Calculated properties

At the transition-state theory on optB88-vdW//r²SCAN+rVV10 level, the reaction Mo(CO)6 → Mo(CO)5* + CO on methylated amorphous SiO2 with 2.8 × 10¹⁴ Si-CH3/cm² and 1.4 × 10¹⁴ OH/cm² (SiOCH model) (1.45 nm² supercell, gas pressure 10 Pa) (remark: r2SCAN+rVV10 missed its lab check on sticking probabilities; one patch of a glass that a learned potential made; the slab may have a lower form) shows a Arrhenius activation energy of the reaction from the adsorbed state (250 °C) of 1.29 eV, a log10 of the rate constant of the reaction from the adsorbed state in s⁻¹ (250 °C) of 1.2, a log10 of the reverse rate constant in s⁻¹ (250 °C) of 10.2 and a log10 of the reaction probability per collision (250 °C) of -9.6.